Computed values

We ran transition-state theory on rev-vdW-DF2//r2SCAN+rVV10 (no better than guessing on published processes) on the initial uptake of PCl3 with no inhibitor on Si0.5Ge0.5(100)-(2×1), with one Cl on each dimer atom versus amorphous SiO2 with 4.1 OH per nm² (precursor at 10 Pa) (remark: this method missed its lab check on sticking probabilities; first steps on ideal surfaces, not a film's selectivity; one patch of a glass that a learned potential made; the limits are for a further step that takes 1 s or no time; the slab has a lower form; this approach missed its lab check on selectivity) and found that its lower bound on the uptake rate ratio of chlorine-terminated SiGe to SiO2 at 400 °C (in orders of magnitude) is -13.0, its lower bound on the uptake rate ratio of chlorine-terminated SiGe to SiO2 at 500 °C (in orders of magnitude) is -13.0, its lower bound on the uptake rate ratio of chlorine-terminated SiGe to SiO2 at 600 °C (in orders of magnitude) is -13.1, its high end of the range of log10 uptake rate ratios for Cl-capped SiGe over SiO2 at 400 °C is -6.2, its high end of the range of log10 uptake rate ratios for Cl-capped SiGe over SiO2 at 500 °C is -5.5 and its high end of the range of log10 uptake rate ratios for Cl-capped SiGe over SiO2 at 600 °C is -4.9.